First-principles data

[HSE06 + one-dimensional multiphonon theory] cubic Y2O3 (Ia-3), Co-on-Y substitution (CoY), 6-fold O-coordinated Y site, mean distance 2.28 Å, total magnetic moment 3 μB for q = -1 and 2 μB for q = -2, metastable configuration for q = -1 (remark: a real capture probably passes through an excited state; one vibration describes it poorly; such values missed their lab check badly, and real capture can be far faster): direct multiphonon capture cross-section at 300 K (electron capture at charge -1) = 3.1e-19 cm², direct multiphonon capture cross-section at 150 K (electron capture at charge -1) = 7e-22 cm², direct multiphonon capture cross-section at 450 K (electron capture at charge -1) = 3.4e-18 cm², direct multiphonon capture coefficient at 300 K (electron capture at charge -1) = 5e-12 cm³/s, activation energy of the capture cross-section near 300 K (electron capture at charge -1) = 0.18 eV
[HSE06 + one-dimensional multiphonon theory] β-Si3N4, defect pair of a B-on-Si substitution and an O-on-N substitution (BSi–ON), N sublattice position coordinated by 3 Si atoms, mean separation 1.73 Å, total spin magnetization 0 μB (charge state 0), 1 μB (charge state -1) (remark: one charge is never the lowest (negative U); such values missed their lab check badly, and real capture can be far faster): direct multiphonon capture cross-section at 300 K (electron capture at charge 0) = 5.6e-17 cm², direct multiphonon capture cross-section at 150 K (electron capture at charge 0) = 2.3e-17 cm², direct multiphonon capture cross-section at 450 K (electron capture at charge 0) = 1.4e-16 cm², direct multiphonon capture coefficient at 300 K (electron capture at charge 0) = 7.7e-10 cm³/s, activation energy of the capture cross-section near 300 K (electron capture at charge 0) = 0.06 eV
[HISS + one-dimensional multiphonon theory with HSE06 coupling] ZnGaInO4 (P2/m), defect pair of a N-on-O substitution and a Si-on-Ga substitution (NO–SiGa), no cation disorder, O site with first shell of 2 Ga + 2 Zn at mean distance 2.03 Å, net spin moment 1 μB in charge state +3 and 0 μB in charge state +2 (remark: the pair isn't bound at some charges; such values missed their lab check badly, and real capture can be far faster): direct multiphonon capture cross-section at 300 K (electron capture at charge +3) = 2.8e-15 cm²
[DD-r2SCAN + one-dimensional multiphonon theory with HSE06 coupling] 4H-SiC (P6_3mc), defect pair of a B-on-C substitution and a C monovacancy (BC–VC), both defects at cubic (k) sites of the C sublattice, net magnetic moment 1 μB when the charge is 0 and 0 μB when it is -1 (remark: a lower electronic state was found; from an extrapolated curve; other routes probably dominate; such values missed their lab check badly, and real capture can be far faster): direct multiphonon capture cross-section at 300 K (hole capture at charge -1) = 8e-21 cm²
[r2SCAN + one-dimensional multiphonon theory with HSE06 coupling] HfZrO4 (Pc), Sb on Hf's site, net spin 0 μB at charge +1 and 1 μB at charge 0 (remark: one charge is never the lowest (negative U); from an extrapolated curve; other routes probably dominate; such values missed their lab check badly, and real capture can be far faster): direct multiphonon capture cross-section at 300 K (electron capture at charge +1) = 1.2e-14 cm²
[r2SCAN + one-dimensional multiphonon theory with HSE06 coupling] α-Al2O3 (R-3c), Hg on Al's site, net spin 0 μB at charge -1 and 1 μB at charge -2 (remark: from an extrapolated curve; such values missed their lab check badly, and real capture can be far faster): direct multiphonon capture cross-section at 300 K (electron capture at charge -1) = 2.6e-16 cm²
[r2SCAN + one-dimensional multiphonon theory with HSE06 coupling] beta-Ga2O3 (C2/m), P-on-O substitution (PO), on the O site with 4 Ga neighbours at a mean 2.01 Å, and after taking an electron on the O site with 3 Ga neighbours at a mean 1.87 Å, net spin 0 μB at charge +7 and 1 μB at charge +6 (remark: it has rearranged away from the named sites; the same atoms are lower as another defect; one charge is never the lowest (negative U); an unsure charge correction; one vibration describes it poorly; from an extrapolated curve; near or past the s-wave limit, so it only shows fast capture; such values missed their lab check badly, and real capture can be far faster): direct multiphonon capture cross-section at 300 K (electron capture at charge +7) = 1.3e-11 cm²
[HSE06 + one-dimensional multiphonon theory] Si-I, Si interstitial (Si_i), μ_tot(q = +1) = 1 μB, μ_tot(q = 0) = 0 μB, q = 0 in a metastable atomic configuration (remark: one charge is never the lowest (negative U); one vibration describes it poorly; from an extrapolated curve; such values missed their lab check badly, and real capture can be far faster): direct multiphonon capture cross-section at 300 K (electron capture at charge +1) = 2.6e-14 cm², direct multiphonon capture cross-section at 150 K (electron capture at charge +1) = 9e-15 cm², direct multiphonon capture coefficient at 300 K (electron capture at charge +1) = 5.3e-07 cm³/s, activation energy of the capture cross-section near 300 K (electron capture at charge +1) = 0.04 eV, direct multiphonon capture cross-section at 300 K (hole capture at charge 0) = 1.2e-15 cm², direct multiphonon capture cross-section at 150 K (hole capture at charge 0) = 4.6e-16 cm²